- Ta2CrFe (space group Fm-3m): PBEsol (remark: without LO-TO splitting) highest phonon wavenumber at q = 0 (without LO–TO splitting) 291 cm⁻¹